Calculated properties

Calculations on the reaction OH* + FC6H4NH2 → C6H5FN* + H2O on amorphous Al<sub>2</sub>O<sub>3</sub> film surface with an areal OH density of 7.2/nm² (10 Pa gas pressure, 1.11 nm² cell) with transition-state theory on HSE06-D3(BJ)//r²SCAN+rVV10 (remark: r2SCAN+rVV10 missed its lab check on sticking probabilities; one patch of a glass that a learned potential made; the slab has a lower form) yield a log10 of the net rate per site in s⁻¹, ignoring competing reactions (150 °C) of -4.7, a log10 of the net rate per site in s⁻¹, ignoring competing reactions (250 °C) of -2.5, a log10 of the net rate per site in s⁻¹, ignoring competing reactions (350 °C) of -2.3 and a log10 of the net rate per site in s⁻¹, ignoring competing reactions (450 °C) of -2.3.
With transition-state theory on optB88-vdW//r²SCAN+rVV10, we obtain for the reaction N-H* + Ru(C6H6)(chd) → N-Ru(C6H6)(chd·H)* (Ru(C6H6)(chd) = (benzene)(1,3-cyclohexadiene)ruthenium) at a full inhibitor layer of acetylacetone (enol) (bound by Hacac + NH2* → C5H7O2* + NH3; 3.4 per nm²), less one molecule per cell, on amorphous Si<sub>3</sub>N<sub>4</sub> film surface with NH<sub>2</sub> and NH site densities of 4.3 and 4.3 nm⁻², respectively (10 Pa gas pressure, 1.16 nm² cell) (remark: not checked against measurements; a spectator ligand has slipped on or left its metal; an unconfirmed saddle; its edge-sharing tetrahedra may be unusually reactive; one patch of a glass that a learned potential made; the product can fall back, so it assumes a further step that takes 1 s; the slab has a lower form; with estimated vibrations) a log10 of the net rate per site in s⁻¹, ignoring competing reactions (150 °C) of -26.9, a log10 of the net rate per site in s⁻¹, ignoring competing reactions (250 °C) of -24.7 and a log10 of the net rate per site in s⁻¹, ignoring competing reactions (350 °C) of -23.2.
Calculations on the reaction O-H* + ZrCl4 → O-ZrCl3* + HCl at a full inhibitor layer of (dimethylamino)trimethylsilane (bound by SiMe3(NMe2) + H* → SiC3H9* + C2H7N; 2.8 per nm²) on amorphous SiO<sub>2</sub> film surface with an areal OH density of 4.1/nm² (10 Pa gas pressure, 1.45 nm² cell) with transition-state theory on ωB97M-V//r²SCAN+rVV10 (remark: not checked against measurements; one patch of a glass that a learned potential made; the slab has a lower form; with estimated vibrations) yield a log10 of the net rate per site in s⁻¹, ignoring competing reactions (150 °C) of -5.9, a log10 of the net rate per site in s⁻¹, ignoring competing reactions (250 °C) of -5.0 and a log10 of the net rate per site in s⁻¹, ignoring competing reactions (350 °C) of -4.4.
With transition-state theory on r²SCAN+rVV10, we obtain for the reaction [C5H4N]* + Mo(PhEt)2 → [C5H4N]Mo(PhEt)* + PhEt (Mo(PhEt)2 = bis(ethylbenzene)molybdenum) at a full inhibitor layer of pyridine (bound by pyridine → C5H4N* + ½ H2; 4.7 per nm²), less one molecule per cell, on clean tungsten (110) surface (10 Pa gas pressure, 1.48 nm² cell) (remark: not checked against measurements; a spectator ligand has slipped on or left its metal; a structure isn't fully relaxed; from a constrained structure, not a true saddle; the top may be a constrained point on the way into the layer; with estimated vibrations) a log10 of the net rate per site in s⁻¹, ignoring competing reactions (150 °C) of -16.3, a log10 of the net rate per site in s⁻¹, ignoring competing reactions (250 °C) of -13.0 and a log10 of the net rate per site in s⁻¹, ignoring competing reactions (350 °C) of -11.4.